crystal  space group  case  functional  result
NbSiSb  #129  -  PBEsol  phonon-limited resistivity at 300 K along the best direction 17.23 μΩ cm; ratio of the highest to the lowest resistivity by direction 1.17; phonon-limited resistivity at 77 K by Ziman's formula 2.05 μΩ cm; rise of the phonon-limited resistivity with temperature at 300 K 0.39 % per K; Drude lifetime of the electrons at 300 K 46.1 fs; plasma energy in PBEsol 2.42 eV
ZrHfSc₂Sb₂  #115  -  r2SCAN  phonon-limited resistivity at 300 K along the best direction in r2SCAN 38.53 μΩ cm; ratio of the highest to the lowest resistivity by direction in r2SCAN 3.48; phonon-limited resistivity at 77 K by Ziman's formula in r2SCAN 8.34 μΩ cm; rise of the phonon-limited resistivity with temperature at 300 K in r2SCAN 0.358 % per K; Drude lifetime of the electrons at 300 K in r2SCAN 9.3 fs; plasma energy in r2SCAN 3.22 eV
SnNiSc  #62  -  PBEsol  density 7.01 g/cm³; states at Fermi level 0.48 per eV per atom
Ga₂HgMg₆  #189  -  r2SCAN  density 4.45 g/cm³; cohesive energy 1.98 eV/atom; states at Fermi level 0.426 per eV per atom
ZnBe2S3  Pmn21  temperature: 300, bands: hse06, carriers: holes, doping: 19  strained cells' levels (r2SCAN, without spin-orbit coupling)  holes' deformation potential 2.7 eV
Ac3Si3F2  Cmcm  -  r2SCAN+rVV10, from the Fermi surface  mean plasma frequency 2.27 eV
Sc3IF8  P4/mmm  -  HSE06  calculated least direct gap 3.44 eV
CdNaCsSe₂  #119  -  r2SCAN+rVV10  energy of formation -1.16 eV/atom
Rb2(NO2)Br  Amm2  -  r2SCAN+rVV10  energy of formation -1.34 eV/atom
AgCa  #63  -  r2SCAN  calculated band gap 0.00 eV
RhLi₂Si  #216  -  r2SCAN  mean absorption of a small sphere in water from 700 to 1350 nm 3.0 μm² per μm³; mean absorption of a small sphere in water from 400 to 700 nm 27.8 μm² per μm³
ordered Na₀.₅Li₀.₅Hg  #123  -  r2SCAN  net moment 0.00 μB/atom
YInB₂O₆  #148  -  r2SCAN+rVV10  density 4.81 g/cm³; energy above competing phases 20 meV/atom; cohesive energy 6.53 eV/atom
PdBaSb₂  #63  -  phonons alone in PBEsol, at 300 K  mean free path of electrons at 300 K 8.6 nm
B2 IrSc  -  -  PBEsol with the coupling to phonons  Sommerfeld coefficient γ 0.96 mJ/(mol K²)
BaGeP₂S₆  #4  -  HSE06  calculated band gap 3.43 eV